Computed values

Within r2SCAN meta-GGA, barium metaniobate in #51 ((001) biaxial strain, ε = +2.4%) is found to have a distance from Ba to its farthest first-shell neighbor of 2.897 angstrom and an out-of-plane strain ε⊥ for the (001) orientation of -1.682 %.